Task: estimate the r²SCAN result for LiY2CuSe4 (space group P2/m, monoclinic).
Answer: donor level depth E_C − E_D (hydrogenic model) 27.2 meV, a_B* of a hydrogen-like donor 16.0 angstrom and effective static dielectric constant seen by a point charge 16.4

Task: estimate the r²SCAN result for LiMgGaP2 (space group Fdd2, orthorhombic).
Answer: donor level depth E_C − E_D (hydrogenic model) 36.1 meV, a_B* of a hydrogen-like donor 16.8 angstrom and effective static dielectric constant seen by a point charge 11.8